HSE06 gives O migration by the interstitial mechanism in ZnTe (zinc-blende, charge 0) (remark: this method missed its lab check) a migration barrier (in all three dimensions) of 1.02 eV.
HSE06 on a learned potential's paths gives lanthanum vacancy hopping in La5Nb2O12 [C2/m] (ion charge: 3, path: the easiest) a migration barrier of 2.53 eV.
r²SCAN gives hafnium interstitial migration in ordered crystalline InGaZnO4 (4+ charge state) (remark: In r2SCAN a form with the displaced host atom further from the guest, or the host further rearranged, lies up to 0.9 eV below the lowest compact form) a migration barrier (along [0 1 0]) of 1.52 eV, a upper bound on the migration barrier (within the (0 0 1) plane) of 2.14 eV and a upper bound on the migration barrier (in all three dimensions) of 2.29 eV.
HSE06 predicts that zirconium interstitial migration in rutile TiO2 (4+ charge state) (remark: In r2SCAN a form with the displaced host atom further from the guest, or the host further rearranged, lies up to 0.5 eV below the lowest compact form) has a migration barrier (along [0 0 1]) of 1.44 eV.
HSE06 gives Cu migration by the interstitial mechanism in ZnSe (zinc-blende, charge +1) (remark: this method missed its lab check) a migration barrier (in all three dimensions) of 0.30 eV.
HSE06 on a learned potential's paths gives magnesium vacancy hopping in columbite-type MgNb2O6 (ion charge: 2, path: the easiest) a migration barrier of 1.54 eV.
r²SCAN gives calcium interstitial migration in zinc-blende BN (2+ charge state) (remark: In r2SCAN a form with the displaced host atom further from the guest, or the host further rearranged, lies up to 0.3 eV below the lowest compact form) a migration barrier (in all three dimensions) of 2.24 eV.
HSE06 predicts that cobalt interstitial migration in rock-salt MgO (neutral charge state, unpaired electrons: 1) (remark: this method missed its lab check) has a migration barrier (in all three dimensions) of 0.14 eV.
r²SCAN gives In migration by the vacancy mechanism in TiN [Fm-3m] (rock-salt, on Ti's site, paired with a vacancy of Ti) a migration barrier (in all three dimensions) of 3.79 eV and a top of the highest hop in which the guest moves of 1.90 eV.
r²SCAN gives Al migration by the vacancy mechanism in Ga2O3 (β-phase, on Ga's site, paired with a vacancy of Ga, charge -3) (remark: r2SCAN's barrier changed by -0.31 eV from the smaller supercell to the larger, so it may not be converged in the cell's size; this method missed its lab check) a migration barrier (along [0 1 0]) of 2.20 eV.
RPA+ on HSE06's orbitals predicts that S migration by the vacancy mechanism in SrTiO3 (tetragonal, on O's site, paired with a vacancy of O, charge +2) (remark: this method missed its lab check) has a migration barrier (in all three dimensions) of 1.01 eV.
HSE06 predicts that As migration by the interstitial mechanism in Ge (diamond-cubic, charge 0, unpaired electrons: 1) has a migration barrier (in all three dimensions) of 0.12 eV.
RPA+ on HSE06's orbitals predicts that lanthanum interstitial migration in wurtzite ZnO (3+ charge state) (remark: In r2SCAN a form with the displaced host atom further from the guest, or the host further rearranged, lies up to 0.5 eV below the lowest compact form; this method missed its lab check) has a migration barrier (in all three dimensions) of 1.34 eV.
HSE06 predicts that S migration by the vacancy mechanism in Y3Al5O12 [Ia-3d] (garnet, on O's site, paired with a vacancy of O, charge 0) (remark: At the highest saddle the closed shell isn't the lowest electronic state) has a migration barrier (along [1 -1 -1]) of 3.64 eV and a top of the highest hop in which the guest moves of 3.04 eV.
r²SCAN predicts that chlorine interstitial migration in α-quartz GeO2 (1- charge state) has a migration barrier (along [0 0 1]) of 0.15 eV and a upper bound on the migration barrier (in all three dimensions) of 0.59 eV.
RPA+ on HSE06's orbitals predicts that manganese interstitial migration in ordered zinc-blende Si0.5Ge0.5 (neutral charge state, unpaired electrons: 3) has a migration barrier (in all three dimensions) of 0.58 eV.
r²SCAN gives hafnium interstitial migration in rhombohedral YOF (2+ charge state, unpaired electrons: 2) (remark: If the spin changes on the way, to 0 unpaired electrons, the barrier in r2SCAN could be as low as 3.91 eV) a migration barrier (within the (0 0 1) plane) of 4.03 eV and a upper bound on the migration barrier (in all three dimensions) of 4.58 eV.
RPA+ on r²SCAN's orbitals gives phosphorus interstitial migration in zinc-blende AlAs (1- charge state) a migration barrier (in all three dimensions) of 1.02 eV.
r²SCAN predicts that B migration by the interstitial mechanism in GaAs [F-43m] (zinc-blende, charge +1) has a migration barrier (in all three dimensions) of 0.74 eV.
HSE06 predicts that helium interstitial migration in 3C-SiC (neutral charge state) (remark: this method missed its lab check) has a migration barrier (in all three dimensions) of 1.57 eV.
r²SCAN on a learned potential's paths gives nickel vacancy hopping in Ni7Pd5 [C2/m] (path: the easiest) a migration barrier of 0.81 eV.
RPA+ on r²SCAN's orbitals predicts that vacancy-mediated magnesium diffusion on the scandium sublattice in bixbyite Sc2O3 (4- charge state) (remark: The guest and the vacancy have formal charges of one sign, so they may repel, and be kept together only by the definition; this method missed its lab check) has a migration barrier (in all three dimensions) of 2.51 eV.
HSE06 on a learned potential's paths predicts that sulfur vacancy hopping in Bi2S3 [C2/m] (ion charge: -2, path: the easiest) has a migration barrier of 1.02 eV.
r²SCAN predicts that N migration by the interstitial mechanism in BeO (wurtzite, charge -1) (remark: this method missed its lab check) has a migration barrier (in all three dimensions) of 1.69 eV.